Simulation summary

aqueous [Hf(CH3O3S)(OH)3(H2O)2], distorted octahedral, singlet, ligand bound by 1 sulfuryl O; ligand, in any protonation state: methanesulfonate; ωB97M-V/SMD//B3LYP-D4 with no outer waters; intrinsic atomic orbital charge on Hf: 1.72 e; intrinsic atomic orbital charge on the methanesulfonate ligand: -0.61 e; mean intrinsic atomic orbital charge per hydroxide ligand: -0.46 e; mean intrinsic atomic orbital charge per water ligand: 0.14 e; intrinsic atomic orbital charge on the most positive H: 0.438 e
amorphous In-Ga-Zn oxide (In:Ga:Zn = 2:1:2), O atom (bonded to 2 Ga and 1 Zn; 3.02 Å from the defect) at an O vacancy holding one H (charge +1; as H on metal; the missing O was bonded to 1 In, 1 Ga and 2 Zn; nearest metals Zn at 2.0 Å, Zn at 2.0 Å, Ga at 2.2 Å, In at 2.9 Å and Zn at 3.1 Å); DFT (r2SCAN) (remark: such values missed their lab check; a learned potential made the glass; includes a lasting rearrangement of the glass); quadrupole coupling C_Q of ¹⁷O: 5.81 MHz; field-gradient asymmetry η: 0.34
MgO, Mg-site Pt, charge-state-specific ground-state geometry; hybrid DFT (HSE06) (remark: not checked against measurements); relaxation volume (charge +2, Fermi level at the valence band top): 4.8 Å³; relaxation volume (charge +2, Fermi level at the conduction band bottom): 25.5 Å³; slope of the formation energy with tensile biaxial strain in the (001) plane (charge +2, Fermi level at the valence band top): -68 meV/%; slope of the formation energy with tensile strain under uniaxial stress along [110] (charge +2, Fermi level at the valence band top): -33 meV/%
Si, substitutional Ge complexed with interstitial Fe, charge +1, spin 3/2, about Cs symmetry, nucleus: Si with 4 Si at 2.33 to 2.35 Å, 4.8 Å from the atom with the most spin; r²SCAN on HSE06 geometries (remark: the isotropic part lacks core polarization); isotropic ²⁹Si hyperfine coupling a: -6.43 MHz; axial ²⁹Si hyperfine coupling b (A∥ = a + 2b): -1.75 MHz
the bcc W(001) / 8.3 F atoms per nm² / bcc W(001) junction, listed from the bottom up, close-packed rows parallel; DFT (PBEsol) (remark: the same calculation in r2SCAN missed its lab check; an idealized interface); work of separation (at the weakest cut): 3.00 J/m²
pristine W(110) compared to a-SiO₂ with a surface OH density of 4.1 per nm², initial uptake of WCl5 after the inhibitor acetylacetone (enol) (100 Pa; a layer with a one-molecule gap in each cell wherever it stays), p_precursor = 10 Pa; transition-state theory on rev-vdW-DF2//r²SCAN+rVV10 (no better than guessing on published processes) (remark: this method missed its lab check on sticking probabilities; first steps on ideal surfaces, not a film's selectivity; one patch of a glass that a learned potential made; the slab has a lower form; this approach missed its lab check on selectivity; uptake on W(110) may be too high); log10 of the uptake rate on W(110) over that on SiO2 (250 °C): 1.3; log10 of the uptake rate on W(110) over that on SiO2 (400 °C): 2.0; log10 of the uptake rate on W(110) over that on SiO2 (550 °C): 2.3
vapor-phase conversion of WCl₅ and SiH₂Cl₂ into WHCl₄ and SiHCl₃ by exchange of ligands; PW6B95-D3(BJ)//ωB97X-D3(BJ) (remark: not checked against measurements; strong spin-orbit coupling is left out); activation enthalpy at 298 K (from separated reactants, doublet path): 46.2 kJ/mol
a-In-Ga-Zn-O (In:Ga:Zn = 5:1:3) containing an O_i defect, site relaxing to an O–O peroxide dimer in the 0 charge state, with neighbors Zn at 1.97 Å and In at 2.35 Å on one end, two In at 2.11 and 2.16 Å on the other; HISS (remark: a learned potential made the glass; not checked against measurements, and a related check on crystals missed; one site in one model); transition level below conduction band (0/-2): 0.89 eV; transition level above valence band (0/-2): 2.05 eV